Within r²SCAN, Zn3TeO6 in C2 is found to have a density of 6.05 g/cm³ and a cohesive energy of 3.81 eV/atom.

Within r²SCAN, ZrIn2BaSe6 in P2_1/m is found to have a density of 5.48 g/cm³, an energy above competing phases of 106 meV/atom and a cohesive energy of 4.02 eV/atom.

ordered Mg0.6Zn0.4O in P3m1 was studied in r²SCAN, where its density equals 4.58 g/cm³, its energy above competing phases equals 54 meV/atom, its cohesive energy equals 4.61 eV/atom and its states at Fermi level equals 0.04 per eV per atom.

Within r²SCAN, hcp Nb (spin-paired calculation) is found to have a density of 8.31 g/cm³, a cohesive energy of 6.12 eV/atom and a states at Fermi level of 1.336 per eV per atom. As measured, Nb (Im-3m) has a cohesive energy of 7.5 eV per atom (298 K). As measured, Nb (bcc, Im-3m) has a density of 8.56 g/cm³ (polycrystal, 298 K, as-deposited CVD at 1150 C).

MgCdTe2 in P-421m was studied in r²SCAN+rVV10, where its density equals 5.83 g/cm³ and its cohesive energy equals 2.73 eV/atom.

Al24MnTi7 in P4/mmm was studied in r²SCAN, where its density equals 3.48 g/cm³, its energy above competing phases equals 5 meV/atom, its cohesive energy equals 4.23 eV/atom and its states at Fermi level equals 0.37 per eV per atom.

Pd5C3Bi in C2 was studied in r²SCAN+rVV10, where its density equals 10.30 g/cm³, its energy above competing phases equals 31 meV/atom, its cohesive energy equals 5.43 eV/atom and its states at Fermi level equals 0.39 per eV per atom.

Within r²SCAN, Co2KTe2 in Cmmm is found to have a density of 5.41 g/cm³, an energy above competing phases of 86 meV/atom and a cohesive energy of 3.34 eV/atom.

Within r²SCAN, Fe4Ge3 in C2/m is found to have a density of 7.83 g/cm³, an energy above competing phases of 140 meV/atom, a cohesive energy of 4.25 eV/atom and a states at Fermi level of 0.37 per eV per atom.

Within r²SCAN, Cr2Ti4SiC5 in P6_3/mmc is found to have a density of 5.04 g/cm³, an energy above competing phases of 10 meV/atom, a cohesive energy of 6.40 eV/atom and a states at Fermi level of 0.28 per eV per atom.

Within r²SCAN+rVV10, WNiCu2S5 in I-42m is found to have a density of 4.89 g/cm³, an energy above competing phases of 78 meV/atom, a cohesive energy of 4.58 eV/atom and a states at Fermi level of 0.20 per eV per atom.

Within r²SCAN+rVV10, FeLa2S4 in P2/c is found to have a density of 4.53 g/cm³, an energy above competing phases of 74 meV/atom and a cohesive energy of 5.56 eV/atom. Experiment gives FeLa2S4 (monoclinic superstructure) a density of 4.98 g/cm³ (X-ray density, X-ray diffraction).

Within r²SCAN+U, MnLa2SrO6 in Cmcm is found to have a density of 5.78 g/cm³ and an energy above competing phases of 50 meV/atom.

Within r²SCAN, Zn2GeN2 in Pm is found to have a density of 6.34 g/cm³, an energy above competing phases of 46 meV/atom, a cohesive energy of 3.50 eV/atom and a states at Fermi level of 0.06 per eV per atom.

Nb33B6N14 in P321 was studied in r²SCAN, where its density equals 8.02 g/cm³, its energy above competing phases equals 45 meV/atom, its cohesive energy equals 6.94 eV/atom and its states at Fermi level equals 0.37 per eV per atom.

Ca2TiVN4 in P4mm was studied in r²SCAN, where its density equals 3.72 g/cm³, its energy above competing phases equals 85 meV/atom and its cohesive energy equals 5.55 eV/atom.

Within r²SCAN+rVV10, PtY2P2S in P1 is found to have a density of 6.62 g/cm³, an energy above competing phases of 107 meV/atom, a cohesive energy of 5.79 eV/atom and a states at Fermi level of 0.18 per eV per atom.

Bi3SbTe6 in P-3m1 was studied in r²SCAN+rVV10, where its density equals 7.51 g/cm³, its energy above competing phases equals 66 meV/atom, its cohesive energy equals 2.71 eV/atom and its states at Fermi level equals 0.03 per eV per atom.

Ni3Sc3Y2 in Pbcm was studied in r²SCAN, where its density equals 4.99 g/cm³, its energy above competing phases equals 22 meV/atom, its cohesive energy equals 4.61 eV/atom and its states at Fermi level equals 0.77 per eV per atom.

Within r²SCAN+U+rVV10, Mg3O5Te in P-1 (spin-paired calculation) is found to have a density of 4.48 g/cm³.

Rb10MnGa3Al6O20(OH)4 in P1 was studied in r²SCAN+rVV10, where its density equals 3.88 g/cm³, its energy above competing phases equals 30 meV/atom and its cohesive energy equals 4.78 eV/atom.

MnBe2 in P63/mmc was studied in r²SCAN, where its density equals 4.32 g/cm³, its energy above competing phases equals -116 meV/atom, its cohesive energy equals 3.85 eV/atom and its states at Fermi level equals 0.19 per eV per atom. As measured, it has a density of 4.494 g/cm³ (X-ray density).

Nb2S5 in P2_1/m was studied in r²SCAN+rVV10, where its density equals 4.17 g/cm³, its energy above competing phases equals 99 meV/atom, its cohesive energy equals 5.11 eV/atom and its states at Fermi level equals 0.33 per eV per atom.

Within r²SCAN+rVV10, Be3Sb2P4 in P-1 is found to have a density of 3.76 g/cm³, an energy above competing phases of 59 meV/atom and a states at Fermi level of 0.03 per eV per atom.

MoIn2O5 in C2/c was studied in r²SCAN+U, where its density equals 6.87 g/cm³ and its energy above competing phases equals 75 meV/atom.

CrTb6Te2 in P-62m was studied in r²SCAN, where its density equals 8.33 g/cm³, its energy above competing phases equals 28 meV/atom and its states at Fermi level equals 0.73 per eV per atom.

Within r²SCAN, TiPt2Ge in Imm2 (spin-paired calculation) is found to have a density of 12.52 g/cm³, a cohesive energy of 5.71 eV/atom and a states at Fermi level of 0.446 per eV per atom.

Within r²SCAN+rVV10, RuCr2Sb6 in I4/mcm is found to have a density of 8.11 g/cm³, an energy above competing phases of 205 meV/atom, a cohesive energy of 3.40 eV/atom and a states at Fermi level of 0.48 per eV per atom.

Within r²SCAN, AgGaSiO5 in P1 is found to have a density of 4.09 g/cm³ and a cohesive energy of 4.81 eV/atom.

Ta2Se5 in C2/m was studied in r²SCAN+rVV10, where its density equals 7.81 g/cm³, its energy above competing phases equals 45 meV/atom, its cohesive energy equals 5.10 eV/atom and its states at Fermi level equals 0.17 per eV per atom.

LaGeNbSe5 in P1 was studied in r²SCAN+rVV10, where its density equals 5.64 g/cm³, its energy above competing phases equals 55 meV/atom, its cohesive energy equals 4.73 eV/atom and its states at Fermi level equals 0.23 per eV per atom.

HfMg4N4 in C2/m was studied in r²SCAN, where its density equals 5.02 g/cm³, its energy above competing phases equals 88 meV/atom and its cohesive energy equals 4.77 eV/atom.